Calculated properties

Within HSE06 with spin-orbit coupling, LaCF in C2/m is found to have a computed band gap of 0.0 eV.

Within DD-r2SCANH with spin-orbit coupling, LaBiF6 (lanthanum bismuth fluoride) in Amm2 is found to have a computed band gap of 7.3 eV.

Within DFT-HSE06, GdBN2 in R-3c is found to have a computed band gap of 3.4 eV.

Within B3LYP, ordered InAs0.25P0.75 in Amm2 is found to have a computed band gap of 0.9 eV.

Within GW (G0W0 from r2SCAN), Bi4SiTe7 in P-3m1 (start: r²SCAN) is found to have a computed band gap of 1.0 eV.

Within GW (G0W0 from r2SCAN), ScAlCO in P63mc is found to have a computed band gap of 2.6 eV.

TeF4 in P212121 was studied in HSE06+D3, where its computed band gap equals 5.6 eV.

Within r2SCAN+rVV10, Ag2Te3 (silver telluride) in Fdd2 is found to have a computed band gap of 0.0 eV.

Ti2Si2O7 in C2/m was studied in r2SCAN+U+rVV10, where its computed band gap equals 2.0 eV.

Ba(O2)2 in P-1 was studied in PBE0, where its computed band gap equals 3.2 eV.

Within DFT-r2SCAN, YNiZn intermetallic in P-62m is found to have a computed band gap of 0.0 eV.

Within DFT-HSE06, SbSe2 in C2/m is found to have a computed band gap of 1.2 eV.